Simulation summary

With PBEsol, we obtain for a Bi-for-Te substitution (next to 4 Cd) in Cd2HgTe3 (space group I-4m2) (1 in 15) a lattice parameter a of 4.604 angstrom, a lattice parameter c of 19.47 angstrom, a ⟨d_NN⟩ (dopant site, 4-fold coordination) of 2.811 angstrom and an atomic volume change ΔΩ/Ω_0 of 0.273 %. Calculations on the W2MoGeSi5 (010) surface (space group Cm) (9.1 Å film) with r2SCAN yield a surface energy per unit area of 2.28 J m⁻². With r2SCAN, we obtain for In2GaTe2S2 (space group Pm) (remark: doubtful: it includes the strain energy of another functional's geometry) a ΔH_f of -0.44 eV per atom. Calculations on Pb4HfZrTi2O12 (space group Imm2) with revPBE (remark: doubtful) yield a conduction-band effective mass of 1.13 m₀. With PBE, we obtain for a neutral Cr vacancy in CrF3 (space group R-3c) (32-atom cell) a net μ_spin per cell of 18 μB and a maximum spin magnetic moment on a single atom of 2.223 μB. With PBE, we obtain for TaSiC2 (space group P3m1) (under +1.5% of biaxial strain in the (0001) plane (on the ordered crystal's own axes)) an average DOS within approximately ±0.4 eV of the Fermi level of 0.244 states/eV per atom. With PBEsol, we obtain for the HfW (110) surface (space group Pm-3m) (14.0 Å film) an electron work function of 4.44 eV. With BLYP, we obtain for a neutral Al vacancy (site 3 of 4) in IrAl (space group P3m1) (under -3% of biaxial strain in the (0001) plane, 32-atom cell, Ir-rich) (remark: doubtful: it includes the strain energy of another functional's geometry) a formation enthalpy of -0.32 eV.